FeCoGeSi [P21] was studied in HSE06, where its calculated bandgap equals 0.00 eV. KInGeO4 [P21/m] was studied in r2SCAN, where its ΔE(VB1–VB2) equals 0.33 eV. Within r2SCAN, LuB6O9(OH)3 [R3c] is found to have an E_hull of 0.0 meV per atom, an atomisation energy per atom of 6.22 eV atom⁻¹ and a density of 3.50 g cm⁻³. Mg3Au2Al7 [R-3m] was studied in r2SCAN, where its bulk modulus equals 80 GPa. SrCa5Cd4 [P4/mmm] was studied in r2SCAN, where its 4d orbital population per Cd atom (occupied states) equals 10 and its centre of gravity of the occupied Cd 4d states with respect to the Fermi energy equals -8.90 eV. CaLaIn [P3m1] was studied in r2SCAN, where its real part ε1 of the complex permittivity for 633 nm light equals -3.5 and its imaginary dielectric function ε2(633 nm) equals 18. Recoil-free γ-ray resonance absorption by iridium-193 in MgIrO4 [Pnc2] was studied in r2SCAN, where its δIS (Ir, rel. to Ir metal) equals 0.50 mm/s. Within r²SCAN+U+rVV10, Rb2CuICl3 [Aea2] is found to have a formation energy per atom of -1.49 eV atom⁻¹. Ba2CaCuSb2F14 [C2/c] was studied in r²SCAN+U, where its 5p orbital population per Ba atom (occupied states) equals 6.0, its centroid of the occupied Ba 5p PDOS (E_VBM = 0) equals -10.64 eV, its 3d orbital population per Cu atom (occupied states) equals 9.1, its centroid of the occupied Cu 3d PDOS (E_VBM = 0) equals -3.40 eV, its 5s orbital population per Sb atom (occupied states) equals 1.7 and its centroid of the occupied Sb 5s PDOS (E_VBM = 0) equals -5.25 eV. Within r²SCAN+rVV10, C3H10CdNO7P [Cc] is found to have an electric field gradient Vzz at P of 1.13 ×10²¹ V/m² and an asymmetry parameter of the electric field gradient at P of 0.89. RbAlBP2O8(OH) [P21/c] was studied in r2SCAN, where its elastic constant C11 equals 125 GPa, its elastic constant C12 equals 32.8 GPa, its elastic constant C13 equals 38.9 GPa, its elastic constant C22 equals 64.0 GPa, its elastic constant C23 equals 36.3 GPa and its elastic constant C33 equals 156 GPa. Ca2Ag4Zn3Ga [P-4m2] was studied in r2SCAN, where its shear modulus equals 10.8 GPa, its E equals 30.7 GPa, its negative ratio of transverse to axial strain equals 0.42, its density equals 6.36 g cm⁻³, its bulk modulus equals 62.9 GPa and its universal elastic anisotropy (AU) equals 4.8. Within r²SCAN+rVV10, C5H5BrCuN3O2 [P21/c] is found to have a formation energy per atom of -0.16 eV atom⁻¹. GeBrF [P21/m] was studied in r²SCAN+rVV10, where its E_hull equals 40 meV per atom, its atomisation energy per atom equals 3.50 eV atom⁻¹ and its density equals 4.14 g cm⁻³. YTi2Co3 [P4/mmm] was studied in r2SCAN, where its Im ε_inter at ħω = 0.5 eV equals 35, its Im ε_inter at ħω = 0.75 eV equals 29, its Im ε_inter at ħω = 1 eV equals 19, its Im ε_inter at ħω = 1.25 eV equals 15, its Im ε_inter at ħω = 1.5 eV equals 20 and its Im ε_inter at ħω = 2 eV equals 21. Within r2SCAN, Sc4Ni2IrCu [R-3m] is found to have a ⟨V_Bader⟩(Sc) of 10.6 Å³, a ⟨V_Bader⟩(Ni) of 19.9 Å³, a ⟨V_Bader⟩(Ir) of 26.9 Å³ and a ⟨V_Bader⟩(Cu) of 20.6 Å³. AmCm3Zr4O14 [R-3m] was studied in r2SCAN, where its absolute difference between majority- and minority-spin VBM energies equals 1.01 eV and its spin splitting between the conduction band edges equals 0.93 eV. Cu6InAl6 [Immm] was studied in r2SCAN, where its Im ε_inter at ħω = 3 eV equals 12 and its Im ε_inter at ħω = 5 eV equals 5.7. Within r²SCAN+rVV10, Sr3Ce2UP6 [C2/m] is found to have a Ce-projected spin moment magnitude from a calculation with spin-orbit coupling of 0.58 μ_B and a U-projected spin moment magnitude from a calculation with spin-orbit coupling of 1.31 μ_B. Sc4Nb2Ga3C3 [C2/c] was studied in r2SCAN, where its calculated bandgap equals 0.00 eV. Within r2SCAN, NiRhB [F-43m] is found to have an electronic density of states at the Fermi level N(EF) of 0.68 per eV per atom. Within r2SCAN, ScCu2Al2 [I4/mmm] is found to have a real part ε1 of the complex permittivity for 633 nm light of -3.7 and an imaginary dielectric function ε2(633 nm) of 8.0. Within r2SCAN, Y2NiGaGe5 [Amm2] is found to have a shear modulus of 55.6 GPa, an E of 138 GPa, a negative ratio of transverse to axial strain of 0.24, a density of 6.43 g cm⁻³, a bulk modulus of 88.5 GPa and a universal elastic anisotropy (AU) of 0.12. RhS4 [P21/c] was studied in r²SCAN+rVV10, where its 4d-projected local density of states at the Fermi level per eV per rhodium atom equals 0.48 and its 3p-projected local density of states at the Fermi level per eV per sulfur atom equals 0.56.